First-principles data

crystal	symmetry	case	theory	remark	result
cubic GaP	-	N_{P}-V_{P} pair, charge +3, atom: N with 4 Ga at 1.95 to 2.11 Å, part of the defect	r²SCAN	-	N Bader charge q (ground state) -1.35 e
monoclinic HfO2	P21/c	vacancy of Hf next to interstitial H, net spin 1 μB at charge 0 and 0 μB at charge -1	HSE	the host also self-traps holes; such energies were too low in their lab check	vertical transition energy for radiative hole capture, initial charge state -1 0.33 eV; optical ionization energy (vertical) for hole detrapping from charge 0 3.35 eV
Al3Ti	I4/mmm	free-standing 1.29 nm diameter [100] nanowire, D022 structure, 32 atoms per repeat, as Al24Ti8, 300 K, current along the wire	PBEsol on rescaled r²SCAN geometries	not checked against measurements	ballistic Landauer conductance 6.10 G₀; Sharvin conductance per unit cross section G_Sh/A 0.362 ×10¹⁵ S/m²; ballistic G/A as a fraction of the bulk value 0.659; bulk-normalized conductivity (CRTA, same τ as bulk) 0.256; percentage of ballistic conductance carried by majority-spin electrons 56 %
NO adsorbed on β-Si3N4(0001) with 6.0 OH and 6.0 NH per nm²	-	coverage 0.67 per nm², intact	r²SCAN+rVV10	the surface is metastable, as it has a lower form	shortest H···N hydrogen-bond distance (surface N-H donor) 2.36 Å; largest adsorption-induced change in N-O bond length -0.002 Å
F-decorated O vacancy close to the interface of Si4O5N2 on Si(001)	-	at a depth of 0.6 Å in the Si from interface 2	HSE	one site in one model; a nearby site is lower; a lower state of another sort isn't counted; not checked against measurements	binding energy referenced to interstitial fluorine 5.3 Å inside the silicon (positive when bound, Fermi level at the silicon valence band edge) 1.26 eV; binding energy relative to interstitial F at a depth of 5.3 Å in the Si (positive if bound) with the Fermi level at Si midgap 1.32 eV; E_bind w.r.t. interstitial F lying 5.3 Å into the Si (ε_F = E_CBM of Si, positive if exothermic) 1.66 eV
aqueous Si-Si cleavage reaction between HF and the Si(OH)3-SiH2SiH3 cluster model of silicon	-	3 additional explicit water molecules, 1 M etchant, associative mechanism	ωB97M-V/SMD//B3LYP-D4	this method missed its lab check	ΔG‡ at 25 °C (maximum rise in G from the reactants or any prior minimum) 64.8 kJ/mol; base-10 logarithm of the per-bond Eyring rate in s⁻¹ at 25 °C and an etchant concentration of 1 mol L⁻¹ 1.4; log10 of the bimolecular Eyring rate constant per bond (L mol⁻¹ s⁻¹, 25 °C, dilute limit) 1.4
ZrSiO4	I41/amd	Al on Si's site next to a vacancy of O, in its lowest form at each charge	r²SCAN	one charge would lose its carrier to a band; not checked against measurements	transition level ε(2+/1+) measured from the VBM -0.24 eV; pressure derivative of the (+2/+1) level position above the valence-band maximum -13 meV/GPa; pressure derivative of the (+2/+1) level depth below the conduction-band minimum 41 meV/GPa
gaseous TeMe(NiPr2)	-	name: (diisopropylamido)(methyl)tellurium	B2GP-PLYP-D3(BJ)//ωB97X-D3(BJ)	not checked against measurements; the ion is at best metastable	first adiabatic ionization energy 6.81 eV
β-Ga2O3	C2/m, no. 12	S_{O}-V_{O} pair, O sites: CN = 3 to Ga, d_avg = 1.91 Å, and CN = 3 to Ga, d_avg = 1.87 Å, M = 1 μB (q = +1), 0 μB (q = 0), metastable at q = +1	r²SCAN + one-dimensional multiphonon theory with HSE06 coupling	one charge is never the lowest (negative U); other routes probably dominate; such values missed their lab check badly, and real capture can be far faster	direct multiphonon electron capture cross-section at 300 K, charge state +1 3.2e-14 cm²
GaAs	F-43m	Be on Ga's site at the perfect screw dislocation, Burgers vector 1/2⟨110⟩, line along ⟨110⟩, core structure: glide set, reconstructed with a double period, one defect per 16.0 Å of line	r²SCAN	-	shortest interatomic distance from Be in the bulk crystal (charge state -1) 2.29 Å; Löwdin charge of Be in the bulk, charge state -1 1.36 e
bond scission in SiH3N(CH3)2* to give N(CH3)2* and SiH3* on Si-terminated TaSi2(10-12) with a pre-existing Ta adlayer of 17.7 atoms per nm²	-	surface cell area 1.53 nm²	harmonic transition-state theory on RPBE//rev-vdW-DF2	the layer has a lower arrangement that the search missed; may be too fast, as any rise to the separated fragments isn't counted; further bonds break past the saddle	log10 of the reaction probability per incident gas molecule at 300 °C 0.0
amorphous oxide with a metal composition of In:Ga:Zn = 1:3:2	-	O atom (bonded to 1 In and 2 Zn; to 2 In and 2 Zn without the defect; 3.48 Å from the defect) at interstitial H (charge -1; as a hydroxyl; nearest metals Zn at 2.6 Å, Zn at 2.7 Å, Ga at 2.7 Å, In at 2.8 Å and Ga at 2.9 Å)	r²SCAN	such values missed their lab check; a learned potential made the glass; metals trap two of the electrons, and in HSE06 such forms are almost never as stable as charge +1; the sign means little, as η is near 1	¹⁷O QCC (C_Q) 1.92 MHz; quadrupole asymmetry parameter η 0.91
amorphous oxide with a metal composition of In:Ga:Zn = 10:1:1	-	O atom (neighbours In at 2.08 Å (which has 5 O), In at 2.19 Å (5 O), In at 2.22 Å (4 O), In at 2.43 Å (5 O); 3.19 Å from the defect) at an O vacancy (charge +1; the missing O was bonded to 2 In and 1 Ga; nearest metals In at 1.8 Å, In at 2.2 Å, Ga at 2.8 Å, In at 3.2 Å and In at 3.5 Å)	LAK on r²SCAN geometries	a learned potential made the glass; it may ionize in a larger cell; this form is never the stable one in HSE06	l = 0 component of the spin population in the atom's PAW augmentation sphere 0.007 electrons; atomic p spin population (PAW sphere) 0.081 electrons
free-standing (101) slab of tetragonal (P42/nmc) Hf0.5Zr0.5O2 with 6 cation layers	-	indexed on a 3.6 × 3.6 × 5.2 Å cell, Hf and Zr in alternate planes, with 2 H2O taken up on each face, doped with 1 La for Hf and 1 interstitial H per 45 Å² cell, dopants in the middle layers	r²SCAN+rVV10	not checked against measurements; sensitive to the arrangement of H; the k-mesh can miss a band edge	ionisation energy at the face with the higher vacuum level before doping 6.89 eV; E_vac − E_VBM at the face with the lower vacuum level before doping 5.88 eV; electron affinity at the face with the higher pre-doping vacuum level 2.95 eV; electron affinity on the side that had the lower vacuum level in the undoped film 1.94 eV; theoretical band gap (counting any surface states) 3.9 eV
baddeleyite (ZrO2)	-	Ni_{Zr}, N↑ − N↓ equivalent to 1 μB at q = -1 and 2 μB at q = -2	HISS	the host also self-traps holes; such values missed their lab check	vertical transition energy for radiative hole capture, initial charge state -2 0.48 eV; optical ionization energy (vertical) for hole detrapping from charge -1 3.06 eV
SiO2(101) (α-cristobalite, 4.9 single silanols/nm²)	-	band of the bend of OH bonded to Ta (mixed with the motion of the slab's own bonds; the 2nd highest in wavenumber of 3 such; 3 modes per cell) at the reacting site before the step Ta-O-H* + HfCl4 → Ta-O-HfCl3* + HCl (earlier: TaCl5 binds at O-H and loses Cl as HCl, then H2O replaces the grafted group's Cl with OH, releasing HCl (four times)), cell area 1.6 nm²	GGA-PBEsol	not checked against measurements; less sure, as it couples to atoms that were held	IR intensity per cell with the field normal to the surface 68 km/mol
w-AlN	-	Mn_{Al}, charge 0, spin 2, about C3v symmetry, nucleus: Mn with 4 N at 1.91 to 1.99 Å, part of the defect and with the most spin	HSE	-	N↑ − N↓ in the atom's Voronoi cell 3.779 electrons; local s-channel spin population (PAW-sphere projection) 0.023 electrons; PAW-sphere p spin population of the atom 0.052 electrons; d-projected spin magnetization within the atom's PAW sphere 3.617 electrons
4H-SiC	-	C_{Si}-P_{Si} pair, 4H polytype, charge 0, spin 1/2, on the quasi-cubic site of Si and the quasi-cubic site of Si, about C1 symmetry, nucleus: C with 1 P at 1.71 Å and 2 Si at 1.82 to 1.83 Å, 2.64 Å from the atom with the most spin	r²SCAN on HSE06 geometries	this charge is never the stable one	N↑ − N↓ in the atom's Voronoi cell 0.037 electrons
wurtzite GaN	-	Sc_{Ga}-F_{i} pair, defect charge of -1	r²SCAN	such values missed their lab check, which had only other elements	ΔE_B(Ga 2p) relative to the perfect crystal (initial state, mean of 2 atoms 2.5 Å from the defect centre) -0.60 eV; ΔE_B(Ga 2p) relative to the perfect crystal (initial state, mean of 2 atoms 2.7 Å from the defect centre) -0.36 eV; initial-state Ga 2p BE shift vs. pristine bulk (one atom, 3.5 Å from defect center) -0.34 eV; initial-state Ga 2p BE shift vs. pristine bulk (one atom, 4.1 Å from defect center) -0.29 eV
OH-covered a-InGaZnO4 with 6.9 OH nm⁻²	-	reaction O-MoF5* + H2O → O-MoF4(OH)* + HF (co-reactant's ligand exchange; following O-H* + MoF6 → O-MoF5* + HF; the grafted Mo is bonded to one O and one OH of the surface), 1.16 nm² surface cell	r²SCAN+rVV10	one patch of a glass that a learned potential made	ZPE(adsorbed state before reaction) − ZPE(separated reactants) 0.10 eV; ZPE contribution to the overall reaction energy, with reactants and products both at infinite separation -0.01 eV
AuAl2	Fm-3m, no. 225	freestanding 1.7 nm (100) film, 11 atomic planes, top and bottom surfaces terminated by aluminum	r²SCAN	not checked against measurements	E − E_bulk per atom (0 K, μ of excess atoms set to that of metallic Al) 0.220 eV per atom; 0 K surface excess energy per nominal area with a metallic Al reservoir for off-stoichiometric atoms 1.66 J/m²
FeCl2 (10-14) surface	-	reaction Fe(NH3)* + 2 Cl* → Fe vacancy + FeCl2(NH3)(g) at a top Fe atom (originally bonded to 5 Cl), 1.50 nm² surface cell	RPBE//r²SCAN+rVV10	not checked against measurements; includes a rearrangement of the surface; its electronic state is in doubt; the vacancy's form may be peculiar to r2SCAN+rVV10	etch product desorption energy -0.14 eV
amorphous Ga-Zn-O with Ga:Zn = 1:5	-	Zn atom (bonded to 4 O; 3.97 Å from the defect) (the lower in shift of 2 such) at an O vacancy (charge 0; the missing O was bonded to 1 Ga and 3 Zn; nearest metals Zn at 1.4 Å, Zn at 1.8 Å, Zn at 1.9 Å, Ga at 3.0 Å and Zn at 3.4 Å)	r²SCAN	not checked against measurements; a learned potential made the glass; includes a lasting rearrangement of the glass; with the core hole its sign may differ	ΔE_B(Zn 1s, initial state) with respect to the pristine-film Zn average -0.28 eV; Zn 1s BE shift (initial state only, same atom, defective minus pristine) 0.25 eV
Ir–CH3C(O)CHC(CH2)O bond cleavage in adsorbed Ir(CH3C(O)CHC(CH2)O) on Ir(100), with both fragments staying adsorbed	-	-	r²SCAN+rVV10//rev-vdW-DF2	this method puts whole depositions too far uphill	energy of reaction with all species adsorbed separately 0.00 eV